{"compound": "gas-phase dissociative ionization e⁻ + PH2(NHMe) → PH2 + NHMe⁺ (rearranged) + 2 e⁻", "method": "ωB97M-V//ωB97X-D3(BJ)", "remark": "not checked against measurements", "thermochemical threshold energy at 0 K [eV]": 9.03}
{"compound": "gas-phase DEA reaction CClBrI₂ + e⁻ → CBrI₂⁻ + Cl", "method": "ωB97M-V//ωB97X-D3(BJ)", "remark": "not checked against measurements", "thermochemical threshold energy at 0 K [eV]": 0.54}
{"compound": "gas-phase dissociative electron attachment e⁻ + InCl(NEtMe) → In(NEtMe)⁻ + Cl", "method": "B2GP-PLYP-D3(BJ)//ωB97X-D3(BJ)", "remark": "not checked against measurements", "thermochemical threshold energy at 0 K [eV]": 2.29}
{"compound": "gas-phase ion-pair dissociation e⁻ + SeO₂Cl₂ → SeOCl₂⁺ + O⁻ + e⁻", "method": "ωB97M-V//ωB97X-D3(BJ)", "remark": "not checked against measurements; unsure, as CCSD(T) disagrees", "thermochemical threshold energy at 0 K [eV]": 11.39}